First-principles data

LDA run on Hf2SSe3 (Pm), sheet, 1 layer finished: me* = 0.32 m_0
PBE+D3(BJ) run on I-WCu₂S₄ (I-42m, #121), two-dimensional (2D) nanosheet, 1 layer finished: me* = 1.38 m_0
r²SCAN run on Cd2HgSSe2 (Imm2) finished: me* = 0.06 m_0
AM05 run on ScY₂LaO₆ (R3, #146) finished: me* = 0.91 m_0
LDA run on SnZnMgO₄ (Imma, #74) finished: me* = 0.23 m_0
r²SCAN run on 3R-MoSSe (R3m) finished: me* = 0.59 m_0
revPBE run on HgIn2S4 (Fd-3m) finished: me* = 0.05 m_0
revPBE run on AlGa₁₀SbP₁₂ (P1, #1) (remark: doubtful) finished: me* = 0.55 m_0
PBE+D3(BJ) run on Sb2Se3 (Pnma), sheet, 1 layer (remark: doubtful) finished: me* = 0.14 m_0
LDA run on B6C3Se2S, sheet finished: me* = 0.47 m_0
PBE run on Ag₄Mg₂SiGeTe₈ (C2, #5) finished: me* = 0.09 m_0
rev-vdW-DF2 run on Li₃CsS₂ (P-3m1, #164) finished: me* = 0.42 m_0
r2SCAN+D3(BJ) run on Hf4TiSe10 (C2/m) finished: me* = 0.63 m_0
PBEsol run on Sn₃TiMg₂O₁₀ (Cm, #8) finished: me* = 0.46 m_0
SCAN run on NaNCO (Cm) finished: me* = 0.64 m_0
PBEsol+D3(BJ) run on AlGa₂In₂As₅ (Cm, #8) (remark: doubtful: the gap is so narrow that the bands may be inverted) finished: me* = 0.02 m_0